According to PET-MAD-S 1.6 (machine-learned potential), the scandium yttrium gallium nitride Sc<sub>6</sub>Y<sub>3</sub>GaN<sub>10</sub> (Amm2) (remark: doubtful: the cell and its end members may not have kept one structure) has a ΔH<sub>mix</sub> relative to Sc<sub>3</sub>Ga<sub>2</sub>N<sub>5</sub> (I4/mmm) and Sc<sub>3</sub>Y<sub>2</sub>N<sub>5</sub> (I4/mmm) of 27.4 meV per atom.